First-principles data

clean Cu(111), reaction AlMe2(OiPr) → C5H12AlO* + H* (by C-H scission; AlMe2(OiPr) = isopropoxodimethylaluminium) at a full inhibitor layer of butanethiol (bound by BuSH → C4H9S* + ½ H2; 6.1 per nm²), less one molecule per cell,, slab cell with a surface area of 1.48 nm² | rev-vdW-DF2//r2SCAN+rVV10 (remark: not checked against measurements; an unconfirmed saddle; the inhibitors move aside, over an unknown barrier) | saddle-point energy relative to the isolated reactants 0.90 eV | surface reaction barrier starting from the adsorbed state 1.49 eV | change in transition-state energy on inhibition, inhibited minus uninhibited, most favourable site on each surface 1.25 eV